{"compound": "ZrSiC2", "space_group": "P3m1", "system": "+1.6% biaxial strain in the (0001) plane", "method": "DFT-r2SCAN", "atomic volume [A^3/atom]": 13.6}
{"compound": "Sn4Mn3SrO12", "space_group": "Im-3", "method": "PBE+U", "atomic volume [A^3/atom]": 12.5}